Relaxed structures from a DFT study of these cases:
- the Cl-S pair (Cl on Mo's site and S on Mo's site) in Mo (Im-3m); 108-site supercell
- Cl on Mo's site in Mo (Im-3m); 108-site supercell
- S on Mo's site in Mo (Im-3m); 108-site supercell

They can include metastable forms, forms that only their symmetry keeps from distorting, and reference structures, such as a clean host or a free molecule. Many lattices were held, and may come from another functional. Learned potentials proposed many of the starting structures, and made any amorphous part.

A supercell with Cl in place of Mo and S in place of Mo (1 Cl, 106 Mo and 1 S atoms), relaxed in r2SCAN:
108
Lattice="0 -9.4647 -9.4647 9.4647 -9.4647 0 -9.4647 -9.4647 0" pbc="T T T"
Mo 3.149 -22.096 -9.452
Mo -6.316 -18.92 -9.451
Mo -0.001 -18.925 -9.464
Mo 3.159 -18.939 -9.457
Mo 6.32 -18.909 -9.455
Mo -6.32 -15.78 -9.46
Mo 3.15 -15.779 -9.463
Cl -1.559 -24.339 -7.869
Mo 1.603 -23.646 -7.871
Mo -4.736 -20.501 -7.888
Mo -1.588 -20.53 -7.898
Mo 1.572 -20.508 -7.886
Mo 4.731 -20.505 -7.884
Mo -4.733 -17.354 -7.888
Mo -1.582 -17.359 -7.892
Mo 1.573 -17.356 -7.886
Mo 4.716 -17.35 -7.886
Mo 7.888 -17.441 -7.886
Mo -4.729 -14.195 -7.891
Mo -1.579 -14.205 -7.889
Mo 1.57 -14.2 -7.888
Mo 4.682 -14.154 -7.891
Mo -1.586 -11.06 -7.896
Mo 1.575 -11.04 -7.89
Mo -7.911 -17.326 -7.838
Mo -0.007 -22.06 -6.316
Mo -3.154 -18.925 -6.311
Mo -0.001 -18.939 -6.31
Mo 3.152 -18.932 -6.311
Mo 6.31 -18.923 -6.306
Mo -6.265 -15.769 -6.313
Mo -3.161 -15.774 -6.311
Mo -0.003 -15.778 -6.313
Mo 3.148 -15.78 -6.302
Mo 6.243 -15.768 -6.309
Mo -6.304 -12.619 -6.307
Mo -3.157 -12.616 -6.314
Mo -0.003 -12.621 -6.313
Mo 3.138 -12.618 -6.301
Mo 6.287 -12.613 -6.306
Mo -0.011 -9.515 -6.321
Mo 3.158 -9.469 -6.308
S 0.326 -6.399 -5.983
Mo -1.528 -7.861 -4.756
Mo -1.576 -20.508 -4.738
Mo 1.566 -20.527 -4.743
Mo -4.729 -17.37 -4.72
Mo -1.576 -17.356 -4.737
Mo 1.585 -17.368 -4.724
Mo 4.74 -17.351 -4.726
Mo -7.87 -14.203 -4.715
Mo -4.728 -14.195 -4.726
Mo -1.578 -14.2 -4.74
Mo 1.576 -14.202 -4.733
Mo 4.729 -14.197 -4.734
Mo 7.904 -14.182 -4.707
Mo 4.753 -11.061 -4.747
Mo -4.739 -11.033 -4.727
Mo -1.58 -11.04 -4.735
Mo 1.594 -11.043 -4.715
Mo 1.609 -7.918 -4.701
Mo -0.001 -18.932 -3.158
Mo -3.153 -15.779 -3.159
Mo 0.007 -15.78 -3.161
Mo 3.157 -15.766 -3.153
Mo -3.157 -12.609 -3.171
Mo 0.009 -12.618 -3.172
Mo 6.323 -12.631 -3.16
Mo -3.141 -9.456 -3.161
Mo 0.002 -9.469 -3.152
Mo 6.317 -9.474 -3.151
Mo -3.15 -6.315 -3.165
Mo -6.293 -15.767 -3.138
Mo -6.301 -12.606 -3.146
Mo 3.166 -12.62 -3.144
Mo -6.303 -9.465 -3.148
Mo 3.174 -9.478 -3.136
Mo -0.003 -6.304 -3.11
Mo 0.003 -3.154 -3.149
Mo -1.576 -17.35 -1.594
Mo 1.584 -17.351 -1.57
Mo -4.729 -14.188 -1.574
Mo -1.581 -14.154 -1.628
Mo 1.576 -14.197 -1.581
Mo 4.73 -14.206 -1.58
Mo -4.717 -11.051 -1.562
Mo 1.563 -11.061 -1.557
Mo -7.882 -11.033 -1.584
Mo -1.578 -11.036 -1.581
Mo 4.723 -11.038 -1.587
Mo 7.891 -11.041 -1.579
Mo -4.734 -7.891 -1.579
Mo -1.578 -7.889 -1.578
Mo 1.59 -7.905 -1.574
Mo 4.737 -7.882 -1.573
Mo -1.582 -4.73 -1.574
Mo 1.583 -4.731 -1.573
Mo 0.001 -15.768 -0.067
Mo 0.003 -18.923 0
Mo -3.172 -15.733 -0.017
Mo -3.178 -12.598 -0.023
Mo 0.004 -12.613 -0.023
Mo 6.3 -12.61 -0.009
Mo -3.16 -9.456 -0.005
Mo -3.159 -6.308 -0.004
Mo -0.001 -6.309 -0.006
Mo -0.004 -3.152 -0.002
Mo 3.138 -3.144 -0.003

A supercell with Cl in place of Mo and S in place of Mo (1 Cl, 106 Mo and 1 S atoms), relaxed in r2SCAN:
108
Lattice="0 -9.4647 -9.4647 9.4647 -9.4647 0 -9.4647 -9.4647 0" pbc="T T T"
Mo -6.306 -18.935 -9.463
Mo -3.154 -18.927 -9.464
Mo -0.001 -18.927 -9.464
Mo 3.151 -18.935 -9.463
Mo -3.153 -15.775 -9.463
Mo -0.002 -15.775 -9.463
Cl -1.577 -24.296 -7.887
Mo 1.615 -23.629 -7.887
Mo -4.725 -20.51 -7.887
Mo -1.577 -20.528 -7.887
Mo 1.57 -20.51 -7.887
Mo 4.729 -20.503 -7.887
S 7.887 -17.918 -7.887
Mo -4.733 -17.354 -7.887
Mo -1.577 -17.362 -7.887
Mo 1.578 -17.354 -7.887
Mo -7.845 -17.328 -7.887
Mo 4.69 -17.328 -7.887
Mo -4.73 -14.198 -7.887
Mo -1.577 -14.199 -7.887
Mo 1.575 -14.198 -7.887
Mo 4.694 -14.164 -7.887
Mo -1.577 -11.1 -7.887
Mo 1.58 -11.038 -7.887
Mo 0.012 -22.084 -6.297
Mo -3.154 -18.927 -6.311
Mo -0.001 -18.927 -6.311
Mo 3.151 -18.935 -6.312
Mo 6.304 -18.92 -6.304
Mo -9.425 -15.765 -6.27
Mo -6.294 -15.777 -6.301
Mo -3.153 -15.775 -6.312
Mo -0.002 -15.775 -6.312
Mo 3.139 -15.777 -6.301
Mo 6.27 -15.765 -6.27
Mo -6.298 -12.617 -6.309
Mo -3.157 -12.619 -6.307
Mo 0.002 -12.619 -6.307
Mo 3.143 -12.617 -6.309
Mo 6.297 -12.62 -6.297
Mo 0.006 -9.455 -6.304
Mo 3.159 -9.47 -6.312
Mo -1.577 -20.51 -4.74
Mo 1.569 -20.528 -4.741
Mo -4.737 -17.368 -4.728
Mo -1.577 -17.354 -4.732
Mo 1.582 -17.368 -4.728
Mo 4.736 -17.351 -4.736
Mo -7.899 -14.212 -4.744
Mo -4.74 -14.198 -4.725
Mo -1.577 -14.198 -4.735
Mo 1.585 -14.198 -4.725
Mo 4.744 -14.212 -4.744
Mo 7.887 -14.164 -4.694
Mo 4.741 -11.064 -4.741
Mo -4.743 -11.039 -4.722
Mo -1.577 -11.038 -4.729
Mo 1.588 -11.039 -4.722
Mo -1.577 -7.864 -4.69
Mo 1.574 -7.886 -4.736
Mo -0.002 -18.935 -3.159
Mo 3.155 -18.926 -3.155
Mo -6.31 -15.771 -3.155
Mo -3.163 -15.777 -3.17
Mo 0.009 -15.777 -3.17
Mo 3.155 -15.771 -3.155
Mo -6.31 -12.614 -3.155
Mo -3.155 -12.617 -3.167
Mo 0.001 -12.617 -3.167
Mo 3.155 -12.614 -3.155
Mo -3.153 -9.47 -3.151
Mo -0.002 -9.47 -3.151
Mo 3.155 -9.462 -3.155
Mo 6.312 -9.47 -3.159
Mo 6.309 -12.617 -3.143
Mo -3.163 -6.312 -3.139
Mo 0.009 -6.312 -3.139
Mo 0.001 -3.152 -3.143
Mo 1.574 -17.351 -1.574
Mo -1.577 -17.328 -1.62
Mo -4.72 -14.212 -1.565
Mo -1.577 -14.164 -1.615
Mo 1.565 -14.212 -1.565
Mo 4.725 -14.198 -1.585
Mo -4.724 -11.064 -1.569
Mo 1.569 -11.064 -1.569
Mo -7.877 -11.039 -1.588
Mo -1.577 -11.045 -1.57
Mo 4.722 -11.039 -1.588
Mo 7.887 -11.038 -1.58
Mo -4.737 -7.903 -1.582
Mo -1.577 -7.889 -1.578
Mo 1.582 -7.903 -1.582
Mo 4.736 -7.886 -1.574
Mo -1.577 -4.733 -1.575
Mo 1.585 -4.733 -1.585
Mo 0.006 -18.92 -0.006
Mo -3.194 -15.765 -0.039
Mo 0.039 -15.765 -0.039
Mo -3.167 -12.62 -0.012
Mo 0.012 -12.62 -0.012
Mo 3.167 -12.617 -0.001
Mo 6.307 -12.619 -0.002
Mo 6.304 -9.455 -0.006
Mo -6.294 -6.312 -0.009
Mo 3.139 -6.312 -0.009
Mo 0.002 -3.155 -0.002
Mo 3.143 -3.152 -0.001

A supercell with Cl in place of Mo and S in place of Mo (1 Cl, 106 Mo and 1 S atoms), relaxed in r2SCAN:
108
Lattice="0 -9.4647 -9.4647 9.4647 -9.4647 0 -9.4647 -9.4647 0" pbc="T T T"
Mo -6.307 -18.93 -9.461
Mo -3.153 -18.93 -9.463
Mo 3.147 -18.93 -9.457
Mo 0.002 -15.779 -9.462
Mo -3.154 -12.618 -9.463
Mo -0.009 -12.615 -9.459
Mo 3.134 -12.619 -9.463
Cl -1.578 -24.125 -7.888
Mo 1.624 -23.633 -7.886
Mo -4.727 -20.513 -7.894
Mo -1.589 -20.531 -7.899
Mo 1.567 -20.502 -7.878
Mo 4.734 -20.505 -7.887
Mo -7.89 -17.358 -7.882
Mo -4.731 -17.354 -7.887
Mo -1.571 -17.367 -7.88
Mo 7.878 -17.425 -7.896
Mo 1.578 -17.349 -7.889
Mo 4.728 -17.342 -7.892
Mo -4.73 -14.201 -7.881
Mo -1.577 -14.202 -7.887
Mo 1.581 -14.199 -7.891
Mo 4.686 -14.152 -7.861
Mo 1.587 -11.05 -7.897
Mo -1.569 -11.041 -7.879
Mo 0.019 -22.079 -6.291
Mo -6.303 -18.932 -6.316
Mo -3.155 -18.929 -6.313
Mo 0 -18.926 -6.31
Mo 3.156 -18.93 -6.312
Mo -9.46 -15.763 -6.305
Mo -6.313 -15.783 -6.302
Mo -3.152 -15.779 -6.308
Mo 0.001 -15.772 -6.309
Mo 3.152 -15.781 -6.309
Mo 6.306 -15.771 -6.306
Mo -6.298 -12.612 -6.311
Mo -3.149 -12.615 -6.319
Mo -0.002 -12.618 -6.312
Mo 3.14 -12.615 -6.301
Mo 6.296 -12.613 -6.285
Mo -3.163 -9.467 -6.302
Mo 0.004 -9.462 -6.306
Mo -4.729 -14.186 -4.763
Mo -1.568 -20.502 -4.743
Mo 1.577 -20.532 -4.732
Mo -4.737 -17.356 -4.725
Mo 1.577 -17.373 -4.733
Mo 4.73 -17.351 -4.733
Mo -1.579 -17.349 -4.731
Mo -7.883 -14.197 -4.729
Mo -1.582 -14.199 -4.728
Mo 1.576 -14.205 -4.733
Mo 4.735 -14.198 -4.743
Mo 7.888 -14.168 -4.686
Mo -1.588 -11.05 -4.722
Mo 4.746 -11.051 -4.745
Mo -4.741 -11.043 -4.717
Mo 1.58 -11.033 -4.73
Mo -1.572 -7.894 -4.735
Mo 1.58 -7.878 -4.73
Mo -3.148 -18.93 -3.163
Mo -0.002 -18.93 -3.154
Mo 0 -15.781 -3.158
Mo 3.154 -15.768 -3.156
Mo -3.153 -12.619 -3.176
Mo 0.009 -12.615 -3.17
Mo 3.156 -12.617 -3.154
Mo -6.311 -9.466 -3.156
Mo -3.151 -9.466 -3.152
Mo 3.15 -9.462 -3.159
Mo -3.158 -6.315 -3.155
Mo 0.007 -6.318 -3.158
Mo -6.297 -15.76 -3.142
Mo -3.17 -15.77 -3.146
Mo -6.304 -12.63 -3.15
Mo 6.305 -12.614 -3.14
Mo -0.006 -9.468 -3.148
Mo -0.001 -3.147 -3.143
Mo 1.577 -17.351 -1.579
Mo -1.582 -17.342 -1.581
S -4.747 -14.438 -1.592
Mo -1.551 -14.152 -1.624
Mo 1.567 -14.198 -1.575
Mo 4.733 -14.203 -1.577
Mo 1.565 -11.051 -1.564
Mo -7.872 -11.043 -1.587
Mo -4.718 -11.05 -1.563
Mo -1.584 -11.049 -1.572
Mo 4.723 -11.034 -1.587
Mo 7.888 -11.04 -1.576
Mo -4.738 -7.907 -1.584
Mo -1.577 -7.889 -1.576
Mo 1.585 -7.892 -1.582
Mo 4.734 -7.927 -1.576
Mo -1.571 -4.737 -1.575
Mo 1.546 -4.721 -1.574
Mo 0.004 -15.771 -0.004
Mo -3.181 -15.735 -0.026
Mo -3.176 -12.616 -0.022
Mo 0.025 -12.613 -0.014
Mo 3.17 -12.614 -0.004
Mo -9.457 -9.467 -0.008
Mo -0.004 -9.465 -0.001
Mo 6.308 -9.464 -0.001
Mo -6.31 -6.315 -0.003
Mo -3.155 -6.31 0
Mo 3.163 -6.305 -0.015

A supercell with Cl in place of Mo and S in place of Mo (1 Cl, 106 Mo and 1 S atoms), relaxed in r2SCAN:
108
Lattice="0 -9.4647 -9.4647 9.4647 -9.4647 0 -9.4647 -9.4647 0" pbc="T T T"
Mo 3.141 -22.106 -9.451
Mo -6.305 -18.935 -9.461
Mo -3.158 -18.923 -9.461
Mo 0.003 -15.774 -9.462
Mo -0.007 -12.62 -9.462
Cl -1.465 -24.174 -7.887
S 1.519 -23.215 -7.887
Mo -4.731 -20.509 -7.887
Mo -1.589 -20.522 -7.887
Mo 1.567 -20.463 -7.887
Mo 4.727 -20.515 -7.887
Mo -7.869 -17.352 -7.887
Mo -1.576 -17.362 -7.887
Mo 1.575 -17.358 -7.887
Mo 7.896 -17.424 -7.887
Mo -4.735 -17.35 -7.887
Mo 4.733 -17.346 -7.887
Mo -4.7 -14.228 -7.887
Mo -1.586 -14.2 -7.887
Mo 1.576 -14.199 -7.887
Mo 4.696 -14.166 -7.887
Mo -1.579 -11.044 -7.887
Mo 1.575 -11.034 -7.887
Mo 0.015 -22.061 -6.264
Mo 3.141 -22.106 -6.323
Mo -6.305 -18.935 -6.313
Mo -3.158 -18.923 -6.313
Mo -0.007 -18.923 -6.305
Mo 3.158 -18.931 -6.309
Mo -6.302 -15.78 -6.301
Mo -3.144 -15.776 -6.306
Mo 0.003 -15.774 -6.313
Mo 3.155 -15.78 -6.309
Mo 6.303 -15.754 -6.308
Mo -3.163 -12.615 -6.31
Mo -0.007 -12.62 -6.313
Mo 3.139 -12.618 -6.306
Mo 6.296 -12.608 -6.292
Mo -3.156 -9.464 -6.309
Mo 0.007 -9.469 -6.306
Mo 0.027 -6.319 -6.249
Mo -1.584 -20.503 -4.729
Mo 1.563 -20.521 -4.741
Mo -4.743 -17.351 -4.738
Mo -1.585 -17.354 -4.725
Mo 1.585 -17.364 -4.732
Mo 4.746 -17.349 -4.728
Mo -7.884 -14.227 -4.701
Mo -4.74 -14.202 -4.739
Mo -1.578 -14.195 -4.733
Mo 1.577 -14.201 -4.729
Mo 4.737 -14.192 -4.736
Mo 7.886 -14.161 -4.692
Mo -4.742 -11.04 -4.725
Mo -1.584 -11.033 -4.733
Mo 1.586 -11.042 -4.725
Mo 4.744 -11.044 -4.738
Mo -1.561 -7.871 -4.739
Mo 1.585 -7.893 -4.727
Mo -0.001 -18.929 -3.154
Mo -3.156 -15.776 -3.156
Mo 0.003 -15.782 -3.172
Mo 3.162 -15.77 -3.169
Mo -6.307 -12.615 -3.159
Mo -3.162 -12.621 -3.172
Mo -0.002 -12.61 -3.172
Mo 3.158 -12.615 -3.151
Mo -6.31 -9.464 -3.152
Mo -3.154 -9.466 -3.154
Mo -0.001 -9.464 -3.156
Mo 3.155 -9.464 -3.158
Mo 6.311 -9.466 -3.156
Mo -3.156 -6.312 -3.154
Mo 6.303 -12.621 -3.138
Mo 0.003 -6.318 -3.138
Mo 3.162 -6.305 -3.141
Mo -0.002 -3.145 -3.138
Mo 1.585 -17.357 -1.583
Mo -1.561 -17.336 -1.57
Mo -4.727 -14.192 -1.573
Mo -1.578 -14.161 -1.618
Mo 1.58 -14.227 -1.608
Mo 4.725 -14.202 -1.571
Mo 1.563 -11.057 -1.569
Mo -7.878 -11.042 -1.585
Mo -4.721 -11.044 -1.572
Mo -1.584 -11.038 -1.581
Mo 4.722 -11.04 -1.585
Mo 7.88 -11.033 -1.576
Mo -4.743 -7.887 -1.571
Mo -1.585 -7.889 -1.585
Mo 1.585 -7.899 -1.578
Mo 4.746 -7.884 -1.582
Mo -1.578 -4.73 -1.576
Mo 1.577 -4.737 -1.581
Mo 0.027 -15.784 -0.06
Mo -3.161 -15.754 -0.001
Mo -3.169 -12.608 -0.018
Mo 0.015 -12.596 -0.046
Mo 6.302 -12.615 0
Mo -9.458 -9.469 -0.004
Mo -0.007 -9.459 -0.005
Mo 3.158 -9.467 -0.001
Mo 6.309 -9.464 -0.001
Mo -6.302 -6.316 -0.009
Mo -3.144 -6.311 -0.003
Mo 3.155 -6.315 0
Mo 3.139 -3.153 -0.004
